DFT results

DFT (PBEsol) predicts that the orthorhombic Pd₂ZrSi₂(010) surface [Cmc2₁] (film thickness 11.2 Å) has a work function of 4.4 eV.
PBEsol+DMFT gives an ultrathin sheet of TlMoOCl₄ a largest lasting moment of a d shell in the paramagnet of 0.907 μB and a largest instantaneous moment of a d shell of 1.720 μB.
r²SCAN-L gives a neutral Si vacancy (site 2 of 5) in Si5C7 [Pmm2] (48-atom cell) a density of states within about 0.4 eV of the Fermi level of 0.014 states/eV per atom.
HISS predicts that a Pb-on-In substitution (PbIn) in tetragonal InPd₂Hf [P4/mmm] (ε_biaxial = +1.6%, strain plane (001) in the ordered-cell basis, doping level 1/8) has a density of states within about 0.4 eV of the Fermi level of 0.343 states/eV per atom.
r2SCAN meta-GGA gives orthorhombic ZnSrOTe [Cmc2₁] a hole mass (harmonic mean over directions) of 0.388 m_e.
r2SCAN meta-GGA predicts that a Nb-on-Ta substitution (NbTa) in orthorhombic MoTaHf₂Si₂ [Pmc2₁] (sublattice concentration 1/4) has a substitution energy of 0.0 eV.
SevenNet-l3i5 (machine-learned potential) predicts that orthorhombic CuY₂O₄ [Cmce] has a formation energy of -2.7 eV per atom.
MS0 predicts that the monoclinic CdSbP(100) surface [C2] (film thickness 8.8 Å) has an ionization energy of 5.0 eV.
HSE06 hybrid DFT predicts that a Ca-on-Mg substitution (CaMg) in cubic InSc₂Mg [Fm-3m] (sublattice concentration 1/8) has a substitution energy of 1.2 eV.
HSE06 hybrid DFT predicts that the hexagonal HfBe₂(11-20) surface [P6/mmm] (film thickness 11.3 Å) (remark: doubtful: it includes the strain energy of another functional's geometry) has a surface energy of 2.8 J/m².
HSE06 hybrid DFT gives a Ge-on-Sb substitution (GeSb) in cubic InCu₄Sb [F-43m] (sublattice concentration 1/4) (remark: doubtful: it includes the strain energy of another functional's geometry) a substitution energy of 0.0 eV.
DFT (PBEsol) predicts that monoclinic CrTi₂HfC₄ [C2/m] has a volume of 10 Å³ per atom.
HSE06 hybrid DFT predicts that the orthorhombic AlAg₂Au₅(100) surface [Pbam] (film thickness 14.0 Å) (remark: doubtful) has a density of states within about 0.2 eV of the Fermi level of 0.198 states/eV per atom.
r2SCAN meta-GGA predicts that an Ag-on-Lu substitution (Ag_{Lu}) in scheelite VLuO₄ (sublattice concentration 1/8) has a lattice constant a of 4.968 Å, a lattice constant c of 11.06 Å, a mean distance from the doped site to its 8 nearest neighbours of 2.389 Å and a change in volume per atom of 0.490 %.
r2SCAN meta-GGA predicts that the monoclinic Sr₆GeN₂(110) surface [C2/m] (film thickness 9.5 Å) has a mean distance to the nearest neighbour of 2.598 Å, a distance between the film's outermost nuclei of 8.413 Å and a shortest distance between two atoms of 2.434 Å.
HSE06 hybrid DFT predicts that Au substituting for Cu in CoCu2Al4 [C2/m] (1 in 10) has a substitution energy of -0.4 eV.